DFT results

otherwise pristine GaP(110) surface, reaction AsH3(g) + Cl* → AsH2* + HCl(g) (exchange with a surface group; the molecule's H atom bonds to the surface group's Cl atom, and the rest of the molecule stays on the surface) at a surface Ga atom, with H bonded to a neighboring P, cell area 1.25 nm² | r2SCAN+rVV10 | ΔZPE (adsorbed reactants → transition state): -0.04 eV | ZPE contribution to the barrier height measured from the separated reactants: 0.03 eV | ZPE contribution to the adsorption energy of the intact reactant: 0.07 eV | change in zero-point energy from isolated reactants to isolated products: -0.02 eV
a-InGaZnO4 at a low density of 4.75 g/cm³, In atom (neighbours O at 2.06, 2.09, 2.18, 2.20 and 2.23 Å; nearest metal Zn at 2.95 Å; 6.76 Å from the defect) at an O vacancy with one H 3.1 Å away (charge 0; as H on metal; the missing O was bonded to 1 In, 1 Ga and 1 Zn; the metals nearest to the vacant site are In at 1.7 Å, Zn at 2.2 Å, Zn at 3.2 Å, In at 3.4 Å and Ga at 3.4 Å) | LAK on r2SCAN geometries (remark: not checked against measurements; a learned potential made the glass; the isotropic part lacks core polarization; this form is never the stable one in HSE06) | a_iso(¹¹⁵In): 26.7 MHz | smallest-magnitude principal value of the ¹¹⁵In hyperfine tensor: 26.5 MHz | intermediate-magnitude principal value of the ¹¹⁵In hyperfine tensor: 26.5 MHz | A_max(¹¹⁵In) (hyperfine principal value of largest magnitude): 27.0 MHz
OH-terminated α-cristobalite SiO2(101) with 4.9 OH nm⁻² as single silanols, reaction O-W(NtBu)2(NMe2)* + N2H4 → O-W(NtBu)2(NHNH2)* + HNMe2 (co-reactant's ligand exchange; following O-H* + W(NtBu)2(NMe2)2 → O-W(NtBu)2(NMe2)* + HNMe2; the grafted W is bonded to one O of the surface), computational cell spanning 1.63 nm^2 | HSE06-D3(BJ)//r2SCAN+rVV10 (remark: r2SCAN+rVV10 missed its lab check on barriers; a higher saddle may lie on the way; a lower path may exist) | E_act (adsorbed reactants → TS): 1.30 eV | energy of the transition state with respect to the infinitely separated reactants: 0.50 eV | backward activation energy from the adsorbed product complex: 0.96 eV
bare W(110), surface W atom (bonded to 10 W, and to C of the adsorbate; level with the adsorbate-free surface's top heavy atom) beside the adsorbed product of the step AlMe2(OiPr) → AlMe(OiPr)* + Me*, coverage 0.88 per nm² | r2SCAN+rVV10 (remark: the product may have lower forms) | length of the shortest tungsten–tungsten bond: 2.67 Å | upper end of the W–W bond-length range: 3.20 Å | W(surface)-C(adsorbate) bond distance: 2.27 Å
bare WC(0001), ending in W, ordered monolayer of the carboxylic acid C11H5F17O2 (R-COOH → RCOO* + ½ H2, R = 1H,1H,2H,2H-perfluorodecyl), 2.28 molecules per nm², 1 per cell | r2SCAN+rVV10 on rev-vdW-DF2 geometries (remark: this kind of calculation missed its lab check; such changes were mostly too negative; a carboxylate has bent over, and binds through its carbon too) | change in work function after coating (Δφ): -0.48 eV
Si(100)-(2×1), with one H on each dimer atom, reaction Si-H* + NiCp2 → Si-Ni(C5H5)* + CpH (ligand exchange on a hydrogen-ended surface), 1.18 nm² cell | HSE06-D3(BJ)//r2SCAN+rVV10 (remark: not checked against measurements; includes a rearrangement after desorption) | E_des (product): -0.03 eV
formation of RuCl(CO)3* and AlCl* from RuCl2(CO)3* and Al* on the Al/Ru-terminated RuAl (110) facet | r2SCAN+rVV10//rev-vdW-DF2 (remark: the same calculation in rev-vdW-DF2 missed its lab check; the slab's lower magnetic state isn't used) | activation barrier from reactants adsorbed at infinite separation: 0.59 eV
hexagonal La2O3, pair made of aluminum replacing lanthanum and aluminum replacing lanthanum (Al_{La}–Al_{La}), charge +1, spin 1/2, about C1 symmetry, nucleus: La with 7 O at 2.35 to 2.81 Å, 2.81 Å from the atom with the most spin, mean of 2 alike | HSE | net spin within the atom's Voronoi cell: -0.005 electrons | local p-channel spin population (PAW-sphere projection): -0.001 electrons | d contribution to the site's PAW-sphere spin magnetisation: -0.002 electrons
monoclinic HfO2, pair made of niobium replacing hafnium and scandium replacing hafnium (Nb_{Hf}–Sc_{Hf}), charge -1, spin 1/2, about C1 symmetry, nucleus: Hf with 7 O at 2.02 to 2.26 Å, 3.39 Å from the atom with the most spin | HSE (remark: hardly checked against measurements for such a metal; the isotropic part lacks core polarization) | isotropic hyperfine coupling constant of ¹⁷⁷Hf: 25.0 MHz | ¹⁷⁷Hf anisotropic hyperfine parameter b (A∥ = a + 2b): 0.54 MHz
elementary step Si2Cl6* → SiCl2SiCl3* + Cl* on the Si termination of TaSi2(10-12) at 15.7 nm⁻² F precoverage, periodic surface cell of 1.53 square nanometres | harmonic transition-state theory on r2SCAN+rVV10//rev-vdW-DF2 (remark: the same calculation in rev-vdW-DF2 missed its lab check on clean surfaces' barriers; the surface itself rearranges; the layer rearranges into a lower form than its reference; the layer has a lower arrangement that the search missed; the barrier may be far too high, as the path may not begin at the reactant's lowest pose; counts from the reactant's rearranged layer; the top may be too high, as its layer is in a higher form than the reactant's; the search may have missed a lower arrangement of the layer; may include a further rebuilding of the surface; no saddle was found on the path; may be too fast, as any rise to the separated fragments isn't counted) | log10 kf(200 °C) in s⁻¹: -13.5 | log10 kf(300 °C) in s⁻¹: -8.7 | log10 kf(400 °C) in s⁻¹: -5.3
interstitial H near the interface of Si3N4 on Si(111), 1.3 Å into the amorphous Si3N4 from interface 2, bonded to 1 N at charge +1, bonded to 1 N at charge -1 | HISS (remark: one site in one model; shallow levels aren't counted; its rebonding leaves an atom further out short of a bond; the H stays a proton, with its electrons on the stack's own atoms) | stable charge state at the Si VBM: 1 e | most stable charge state for a Fermi level at the Si conduction-band edge: -1 e
GaN, pair made of lithium replacing gallium and tin replacing gallium (Li_{Ga}–Sn_{Ga}), lowest formation energy configuration for each q | DD-r2SCAN (remark: the spin is unsure; not checked against measurements) | (+1/0) charge transition level above the VBM: 0.57 eV | pressure coefficient of the (+1/0) charge transition level with respect to the valence band edge: -9 meV/GPa | rate of change with pressure of EC − ET for the (+1/0) level: 47 meV/GPa